First-principles data

Q: What does rev-vdW-DF2//r²SCAN+rVV10 give for the removal of one surface atom as Cu(g) on clean Cu(110) surface after uptake of 11.2 F atoms/nm² (in-plane supercell area: 0.72 nm2) (remark: not checked against measurements; a rebuilt layer, which a real surface needn't reach; an upper bound)?
A: The removal energy at the easiest site found, with any ligands taken from the surface is 3.62 eV.

Q: What does HSE06//r²SCAN+rVV10 give for the removal of one surface atom as NH3(g) on pristine AlN(10-10) after adsorption of 9.7 HBr/nm² (in-plane supercell area: 0.93 nm2) (remark: not checked against measurements; a rebuilt layer, which a real surface needn't reach; an upper bound)?
A: The removal energy at the easiest site found, with any ligands taken from the surface is 2.99 eV.

Task: estimate the RPBE//r²SCAN+rVV10 result for the removal of one surface atom as TiF(g) on F-adsorbed TiN(100) (θ = 1.4 F/nm², initially adsorbate-free surface) (in-plane supercell area: 0.71 nm2) (remark: not checked against measurements; an upper bound).
Answer: removal energy at the easiest site found, with any ligands taken from the surface 6.90 eV

Q: What does r²SCAN+rVV10 give for the removal of one surface atom as Ir(g) on clean Ir(111) surface after uptake of 5.2 S atoms/nm² (in-plane supercell area: 0.76 nm2) (remark: not checked against measurements; an upper bound)?
A: The removal energy at the easiest site found, with any ligands taken from the surface is 9.48 eV.

Task: estimate the HSE06//r²SCAN+rVV10 result for the removal of one surface atom as SiF3(g) on Si0.5Ge0.5(100)(2×1) with one H per dimer atom, after H-to-F exchange of 4.9 H/nm² (in-plane supercell area: 1.23 nm2) (remark: not checked against measurements; a rebuilt layer, which a real surface needn't reach; an upper bound; one random arrangement of the alloy).
Answer: removal energy at the easiest site found, with any ligands taken from the surface 2.85 eV

Task: estimate the r²SCAN+rVV10 result for the removal of one surface atom as SiH(g) on clean p(2×2)-reconstructed Si(100) surface with asymmetric (buckled) dimers after uptake of 1.7 H atoms/nm² (in-plane supercell area: 1.18 nm2) (remark: not checked against measurements; an upper bound).
Answer: removal energy at the easiest site found, with any ligands taken from the surface 6.65 eV

Task: estimate the RPBE//r²SCAN+rVV10 result for the removal of one surface atom as TiF4(g) on hydroxylated anatase TiO2(001) with 4.7 terminal OH/nm² after adsorption of 4.7 HF/nm² (in-plane supercell area: 1.28 nm2) (remark: not checked against measurements; a rebuilt layer, which a real surface needn't reach; an upper bound).
Answer: removal energy at the easiest site found, with any ligands taken from the surface 1.16 eV

Q: What does rev-vdW-DF2//r²SCAN+rVV10 give for the removal of one surface atom as H2O(g) on hydroxylated wurtzite ZnO(0001) with 5.6 bridging OH per nm², after adsorbing 0.9 HCl per nm² (in-plane supercell area: 1.08 nm2) (remark: not checked against measurements; a rebuilt layer, which a real surface needn't reach; an upper bound; the polar slab has an unscreened field)?
A: The removal energy at the easiest site found, with any ligands taken from the surface is 1.22 eV.

Q: What does r²SCAN+rVV10 give for the removal of one surface atom as H2O(g) on hydroxylated monoclinic ZrO2(-111), with 4.5 bridging OH per nm², after adsorbing 3.0 HF per nm² (1.33 nm² cell) (remark: not checked against measurements; a rebuilt layer, which a real surface needn't reach; an upper bound)?
A: The removal energy at the easiest site found, with any ligands taken from the surface is 1.24 eV.

Task: estimate the r²SCAN+rVV10 result for the removal of one surface atom as AlCl(g) on initially bare Al(110), after adsorbing 4.4 Cl per nm² (0.90 nm² cell) (remark: not checked against measurements; an upper bound).
Answer: removal energy at the easiest site found, with any ligands taken from the surface 2.51 eV

Task: estimate the r²SCAN+rVV10 result for the removal of one surface atom as RuO4(g) on O-adsorbed RuAl(110) (θ = 4.0 O/nm², initially adsorbate-free surface) (in-plane supercell area: 1.00 nm2) (remark: not checked against measurements; an upper bound; r2SCAN+rVV10's magnetism here may be an artefact; this coverage is unstable against its neighbours, or a lower structure was missed).
Answer: removal energy at the easiest site found, with any ligands taken from the surface 11.13 eV

Q: What does rev-vdW-DF2//r²SCAN+rVV10 give for the removal of one surface atom as SiF4(g) on rearranged F-bearing amorphous SiO2 surface at an adsorbed HF coverage of 4.1 nm⁻² (in-plane supercell area: 1.45 nm2) (remark: not checked against measurements; a rebuilt layer, which a real surface needn't reach; an upper bound; one patch of a glass that a learned potential made)?
A: The removal energy at the easiest site found, with any ligands taken from the surface is 0.87 eV.